Simulation summary

Q: What does DFT-r2SCAN give for intermetallic Cu₂Ag₃Zn₇ (space group P2/m)?
A: The V_zz at the Cu nucleus is -0.47 ×10²¹ V/m², the (V_xx − V_yy)/V_zz at the Cu site is 0.33, the Cu quadrupolar coupling magnitude is 2.48 MHz and the highest nuclear quadrupole resonance frequency of copper is 1.26 MHz.

Task: estimate the r2SCAN+rVV10 result for K2TlNpS4 (space group P2/m).
Answer: V_zz at the Tl nucleus -5.95 ×10²¹ V/m² and (V_xx − V_yy)/V_zz at the Tl site 0.45